HSE06 ΔSCF gives the mean line of the regular Si atoms inside the amorphous SiO2 in a stack of (001) silicon with a nitrided SiO₂ dielectric (remark: one small model of the interface; the frozen core made Si's shifts 12% too large in test molecules; includes this model's interface dipole) a Si 2p chemical shift from the average binding energy in the bulk-like region of the elemental Si of 4.03 eV.